{"compound": "clean TiN(100) surface", "system": "bis(cyclopentadienyl)nickel adsorbed on a full inhibitor layer of butanethiol (bound by BuSH → C4H9S* + ½ H2; 5.6 per nm²), 1.78 nm² cell", "method": "r²SCAN+rVV10", "remark": "not checked against measurements; the reference layer relaxed to a lower form", "molecular adsorption energy (negative if bound) [eV]": -0.40}
{"compound": "amorphous HfO2 with 6.7 OH per nm²", "system": "reaction Hf(NEtMe)4 → HfC12H32N4(H)* (in which the surface's O-H bond parts, with what it took from the surface in brackets; Hf(NEtMe)4 = tetrakis(ethylmethylamido)hafnium), 1.19 nm² cell", "method": "r²SCAN+rVV10", "remark": "not checked against measurements; one patch of a glass that a learned potential made", "final-state energy with products adsorbed, relative to reactants at infinite separation [eV]": -2.88}
{"compound": "non-crystalline SiO2 with 4.1 surface OH groups per square nanometer", "system": "reaction O-[C3H9Si]* + Ru(EtCp)(NC4H4) → O-Ru(NC4H4)* + [C3H9Si]EtCp (Ru(EtCp)(NC4H4) = (ethylcyclopentadienyl)(pyrrolyl)ruthenium) at a full inhibitor layer of (dimethylamino)trimethylsilane (bound by SiMe3(NMe2) + H* → SiC3H9* + C2H7N; 2.8 per nm²), less one molecule per cell,, 1.45 nm² cell, gas at 10 Pa", "method": "transition-state theory on r²SCAN+rVV10", "remark": "not checked against measurements; a higher saddle may lie on the way; from a constrained structure, not a true saddle; one patch of a glass that a learned potential made; the slab has a lower form; with estimated vibrations", "log10 of the pre-exponential factor for the reaction from the adsorbed state in s⁻¹ at 250 °C": 11.8, "log k (base 10, k in s⁻¹) for the surface reaction from the adsorbed state at 250 °C": -25.5}
{"compound": "pristine Cu(111)", "system": "reaction C6H9* + H2 → BuCCH + H* at a full inhibitor layer of 1-hexyne (bound by BuCCH → C6H9* + ½ H2; 6.1 per nm²), 1.48 nm² cell, gas at 10 Pa", "method": "transition-state theory on optB88-vdW//r²SCAN+rVV10", "remark": "r2SCAN+rVV10 missed its lab check on layers' densities and losses; a higher saddle may lie on the way; a lower path may exist", "common logarithm of the net per-site reaction rate in s⁻¹ at 150 °C, competition from other reactions ignored": -13.3, "common logarithm of the net per-site reaction rate in s⁻¹ at 250 °C, competition from other reactions ignored": -10.2, "common logarithm of the net per-site reaction rate in s⁻¹ at 350 °C, competition from other reactions ignored": -8.1, "common logarithm of the net per-site reaction rate in s⁻¹ at 450 °C, competition from other reactions ignored": -6.5}